According to transition-state theory on r²SCAN+rVV10 with PBEsol's prefactor, an Au monomer on Ru(10-10) (remark: this method missed its lab check on barriers; the slab's magnetism may be an artefact) has an adatom hop rate per path along the second-easiest diffusion direction at 25 °C of 10 s⁻¹, an adatom hop rate per path along the second-easiest diffusion direction at 100 °C of 1800 s⁻¹, an adatom hop rate per path along the second-easiest diffusion direction at 250 °C of 660000 s⁻¹ and an adatom hop rate per path along the second-easiest diffusion direction at 400 °C of 1.8e+07 s⁻¹.